1. HfTiS₄ in P-3m1, Sb(Hf) center, 25% Sb: PBE+D3(BJ) (remark: doubtful: the moment doesn't fit the electron count, so bands are partly filled on this k-mesh) calculated highest occupied to lowest unoccupied eigenvalue gap 0.000 eV
2. WMoS2Te2 in P3m1, neutral Mo-on-Te antisite (next to 3 Mo), 24-atom cell: rev-vdW-DF2 total magnetization of the cell 2 μ_B, maximum site-projected spin moment 1.378 μ_B
3. Pb₅S₂Se₂Te in R-3m: PBEsol a-axis lattice constant 4.305 Å, c 52.71 Å, ρ 8.158 g/cm³, mean nearest-neighbour distance 3.021 Å, min. internuclear distance 2.971 Å
4. L12 Ni₃Pd in Pm-3m, (111) surface plane, 6.3 Å film: PBE mean nearest-neighbour distance 2.517 Å, height difference between the highest and lowest nuclei in the film 4.305 Å, min. internuclear distance 2.493 Å
5. GaB₃As₄ in P-43m: PBE atomic volume 16.2 Å³/atom
6. NiAl4 in R-3m: EAM (force field) (remark: doubtful: it relaxed to a cell whose proportions differ from the given one's by over 8%) atomic volume 15.6 Å³/atom
7. Pb7S5Te2 in P-1, Li substituting for Pb (next to 5 S and 1 Te), 1 in 14: SevenNet-0 (machine-learned potential) substitution energy E_sub -0.88 eV
8. Ag₃Pb in Fm-3m: PBE mean density of states in a window of roughly ±0.4 eV centred on EF 0.248 states/eV per atom, maximum zone-centre phonon frequency ω_max of the modelled cell 105.5 cm^-1